First-principles data

## BiAuHfTe<sub>4</sub> (bismuth gold hafnium telluride) [P2/m, monoclinic]
r2SCAN+rVV10 results
ρ: 8.03 g/cm3
E<sub>compound</sub> − E<sub>competing</sub> phases: 148 meV atom⁻¹
cohesive energy: 3.67 eV/atom

## CaCu<sub>3</sub>Co<sub>2</sub>Ge<sub>2</sub>O<sub>12</sub> [Pn-3, cubic]
r²SCAN results
ρ: 6.22 g/cm3
cohesive energy: 4.70 eV/atom
density of states at the Fermi level: 0.093 per eV per atom

## Sc2HfSi [P-4]
r²SCAN results
ρ: 5.93 g/cm3
E<sub>compound</sub> − E<sub>competing</sub> phases: 75 meV atom⁻¹
cohesive energy: 5.26 eV/atom
density of states at the Fermi level: 0.77 per eV per atom

## In<sub>2</sub>TeSe<sub>4</sub> [C2, monoclinic]
r2SCAN+rVV10 results
ρ: 5.53 g/cm3
cohesive energy: 3.13 eV/atom

## PtMoTe<sub>4</sub> (platinum molybdenum telluride) [P2<sub>1</sub>/m, monoclinic]
r2SCAN+rVV10 results
ρ: 8.56 g/cm3
cohesive energy: 4.01 eV/atom
density of states at the Fermi level: 0.286 per eV per atom

## InNbF8 [P21212]
r2SCAN+rVV10 results
ρ: 4.35 g/cm3
E<sub>compound</sub> − E<sub>competing</sub> phases: 4 meV atom⁻¹
cohesive energy: 4.80 eV/atom

## TeS<sub>2</sub> [P2<sub>1</sub>2<sub>1</sub>2, orthorhombic]
r2SCAN+rVV10 results
ρ: 3.89 g/cm3
E<sub>compound</sub> − E<sub>competing</sub> phases: 50 meV atom⁻¹
cohesive energy: 2.84 eV/atom

## CuHgPCl [P21/c]
r2SCAN+rVV10 results
ρ: 6.92 g/cm3
E<sub>compound</sub> − E<sub>competing</sub> phases: 137 meV atom⁻¹
cohesive energy: 2.74 eV/atom